Calculated properties

PET-OMAD-S (machine-learned potential) gives AgCu2Pd3Sn2 in Pm, #6 an enthalpy of formation of -0.28 eV/atom.
vdW-DF-C09 gives a freestanding sheet of MgO4Sn3 in I4mm, #107 (1L nanosheet) an enthalpy of formation of -1.55 eV/atom.
DFT (PBE) predicts that Al3N4Y in Cmmm, #65 has an enthalpy of formation of -1.11 eV/atom.
MACE-MPA-0 (machine-learned potential) predicts that OSZn2 in P4/mmm, #123 has an enthalpy of formation of -0.78 eV/atom.
DFT (r2SCAN) gives BiPd6Sb3Se4 in Cm, #8 (remark: doubtful: it includes the strain energy of another functional's geometry) an enthalpy of formation of -0.38 eV/atom.
Measurements on MoN (phase not stated) find a formation enthalpy of -17 kcal/mol. DFT (PBEsol) predicts that δ1-MoN (remark: doubtful: it includes the strain energy of another functional's geometry) has an enthalpy of formation of -0.54 eV/atom.
DFT (PBE) gives AlCoRu in I4mm, #107 (remark: doubtful: it includes the strain energy of another functional's geometry) an enthalpy of formation of -0.27 eV/atom.
DFT (LDA) predicts that a freestanding sheet of SbScSe2Te in R3m, #160 (1L nanosheet) (remark: doubtful: it includes the strain energy of another functional's geometry) has an enthalpy of formation of -0.79 eV/atom.
As measured, BeF2 (P3121) has a formation enthalpy of -3.5474 eV/atom (quartz type, 298 K). DFT (r2SCAN) predicts that α-quartz BeF2 in P3121, #152 has an enthalpy of formation of -3.51 eV/atom.
MACE-MPA-0+D3(BJ) (machine-learned potential) predicts that In2SeTe in Cm, #8 has an enthalpy of formation of -0.38 eV/atom.
DFT (r2SCAN) predicts that CrO6W in Imma, #74 has an enthalpy of formation of -1.76 eV/atom.
DFT (PBE) predicts that GaO3Y in R-3c, #167 has an enthalpy of formation of -2.63 eV/atom.
DFT (PBEsol) gives Bi2O2S in I4/mmm an enthalpy of formation of -1.01 eV/atom.
LAK gives HfO8TaW2 in P-1, #2 (remark: doubtful: it includes the strain energy of another functional's geometry) an enthalpy of formation of -2.61 eV/atom.
MACE-MPA-0 (machine-learned potential) predicts that Co2GeSi in P21, #4 has an enthalpy of formation of -0.39 eV/atom.
DFT (r2SCAN) predicts that Ge2O6Ti in C2, #5 has an enthalpy of formation of -2.23 eV/atom.
r2SCAN+D3(BJ) predicts that Br6Cl6KRb3Se2 in R3m, #160 has an enthalpy of formation of -1.30 eV/atom.
rSCAN predicts that Al5As2P3 in Imm2, #44 (remark: doubtful: it includes the strain energy of another functional's geometry) has an enthalpy of formation of -0.71 eV/atom.
MACE-MPA-0 (machine-learned potential) gives CaMg in Cmmm, #65 an enthalpy of formation of -0.05 eV/atom.
DFT (PBE) gives Hf2S in P63/mmc, #194 an enthalpy of formation of -1.03 eV/atom.
AM05 predicts that HfO4V in Pc, #7 (remark: doubtful: it includes the strain energy of another functional's geometry) has an enthalpy of formation of -2.85 eV/atom.
DFT (PBE) predicts that AsCoNiSb in P3m1, #156 (remark: doubtful: it includes the strain energy of another functional's geometry) has an enthalpy of formation of -0.08 eV/atom.
DFT (LDA) gives AlB3N4 in P-43m, #215 an enthalpy of formation of -1.32 eV/atom.
DFT (PBEsol) predicts that CrWCN in Pmm2 has an enthalpy of formation of -0.38 eV/atom.